Calculated properties

We ran r2SCAN+U on CsNi2OF5 (I-4m2) (remark: the magnetic order is undecided) and found that its net magnetic moment μ is 0.44 μB per atom.

When monoclinic RbAgBr<sub>4</sub> (P2<sub>1</sub>/c) is calculated with r2SCAN+rVV10, the net magnetic moment μ is 0.00 μB per atom.

When cubic Cu<sub>3</sub>Sn (Pm-3m) is calculated with r2SCAN, the net magnetic moment μ is 0.00 μB per atom.

When hexagonal Ti<sub>2</sub>Co<sub>3</sub>Si (P6<sub>3</sub>/mmc) is calculated with r2SCAN, the net magnetic moment μ is 0.02 μB per atom.

We ran r2SCAN on LiSrGaH6 (F-43m) and found that its net magnetic moment μ is 0.00 μB per atom.

When monoclinic NbI<sub>2</sub>Br<sub>2</sub> (C2/m) is calculated with r2SCAN, the net magnetic moment μ is 0.00 μB per atom.

We ran PBE on rhombohedral Cs<sub>2</sub>Ba<sub>3</sub>I<sub>8</sub> (R-3m) and found that its net magnetic moment μ is 0.00 μB per atom.

When tetragonal KOs<sub>2</sub>P<sub>2</sub> (I4/mmm) is calculated with r2SCAN+rVV10, the net magnetic moment μ is 0.00 μB per atom.

We ran HSE06 on rhombohedral K<sub>4</sub>HgAs<sub>2</sub> (R-3m) and found that its net magnetic moment μ is 0.00 μB per atom.

We ran r2SCAN on hexagonal Cs<sub>3</sub>SeS<sub>2</sub> (P-62m) and found that its net magnetic moment μ is 0.00 μB per atom.

We ran r2SCAN on monoclinic K<sub>2</sub>Ag<sub>2</sub>IrO<sub>4</sub> (C2/m) and found that its net magnetic moment μ is 0.00 μB per atom.

We ran r2SCAN+U on monoclinic FrFeSn<sub>2</sub>O<sub>6</sub> (P2/c) (remark: the magnetic order is undecided) and found that its net magnetic moment μ is 0.50 μB per atom.

When monoclinic NaMn<sub>4</sub>O<sub>8</sub> (C2/m) is calculated with r2SCAN, the net magnetic moment μ is 0.00 μB per atom.

We ran HSE06 on trigonal YAlSiSe (P3m1) and found that its net magnetic moment μ is 0.00 μB per atom.

We ran r2SCAN on tetragonal Rb3HgClF4 (P4/mmm, #123) and found that its net magnetic moment μ is 0.00 μB per atom.

When orthorhombic RbKS (Pnma) is calculated with r2SCAN, the net magnetic moment μ is 0.00 μB per atom.

When tetragonal CuZnAsSe<sub>4</sub> (I-4) is calculated with r2SCAN+rVV10, the net magnetic moment μ is 0.00 μB per atom.

We ran r2SCAN+rVV10 on orthorhombic CuHgSbSe<sub>3</sub> (Cmc2<sub>1</sub>) and found that its net magnetic moment μ is 0.00 μB per atom.

We ran r2SCAN on Fe13Pt3 (Pm-3m) and found that its net magnetic moment μ is 2.44 μB per atom.

When orthorhombic SrAc<sub>2</sub>S<sub>4</sub> (Cmcm) is calculated with r2SCAN, the net magnetic moment μ is 0.00 μB per atom.

When monoclinic NaTl<sub>2</sub>LuF<sub>6</sub> (C2/m) is calculated with r2SCAN, the net magnetic moment μ is 0.00 μB per atom.

We ran PBE on trigonal Os7ZnB2 (P-3m1, #164) and found that its net magnetic moment μ is 0.00 μB per atom.

We ran r2SCAN+rVV10 on orthorhombic Cd<sub>3</sub>BeS<sub>4</sub> (Cmcm) and found that its net magnetic moment μ is 0.00 μB per atom.

When K2SnGeF6 (R3) is calculated with rev-vdW-DF2, the net magnetic moment μ is 0.00 μB per atom.

We ran optB86b-vdW on monoclinic AgSnP<sub>2</sub>Se<sub>6</sub> (C2) and found that its net magnetic moment μ is 0.00 μB per atom.

When rhombohedral Pr<sub>2</sub>AlCrO<sub>6</sub> (R-3) is calculated with r2SCAN (remark: 4f moments left out), the net magnetic moment μ is 0.00 μB per atom.

When cubic NaScSe<sub>2</sub> (Fd-3m) is calculated with PBE, the net magnetic moment μ is 0.00 μB per atom.

We ran r2SCAN+rVV10 on orthorhombic Sr<sub>2</sub>CuAlO<sub>4</sub> (Fmm2) and found that its net magnetic moment μ is 0.00 μB per atom.

We ran PBE on hexagonal Er<sub>2</sub>WOs<sub>3</sub> (P6<sub>3</sub>/mmc) (remark: 4f moments left out) and found that its net magnetic moment μ is 0.00 μB per atom.

We ran r2SCAN+U on orthorhombic CrOF (Pca2<sub>1</sub>) and found that its net magnetic moment μ is 0.00 μB per atom.

We ran r2SCAN+rVV10 on monoclinic Cr<sub>2</sub>SeCl<sub>8</sub> (C2/m) and found that its net magnetic moment μ is 0.00 μB per atom.

We ran r2SCAN on cubic ScW<sub>7</sub> (Im-3m) and found that its net magnetic moment μ is 0.00 μB per atom.